Computed values

Formula	Space group	Theory	Bulk elastic modulus [GPa]
In4GaAs2Sb3	R3m	PET-OMat-S (machine-learned potential)	41
Ta2WMo3 intermetallic	Amm2	PET-MAD-S 1.6 (machine-learned potential)	186